First-principles data

We ran r2SCAN meta-GGA on Zr on SiGe(110) and found that its interface energy is -1.84 J/m².
We ran r2SCAN meta-GGA on Na deposited on GaP(100) and found that its interface energy is -0.0696 J/m².
We ran r2SCAN meta-GGA on NbSi₂ deposited on In₂AsP(110) and found that its interface energy is 1.43 J/m².
We ran r2SCAN meta-GGA on Ti₅Si₃ deposited on InGaAs₂(001) and found that its interface energy is 0.492 J/m².
When Al deposited on AlSb(110) is calculated with r2SCAN meta-GGA, the interface energy is 1.01 J/m².
When HfGe₂ deposited on Si(100) is calculated with r2SCAN meta-GGA, the interface energy is 0.675 J/m².
When TiN deposited on InAs(100) is calculated with r2SCAN meta-GGA, the interface energy is 1.71 J/m².
We ran r2SCAN meta-GGA on WC deposited on InGaP₂(110) and found that its interface energy is 2.37 J/m².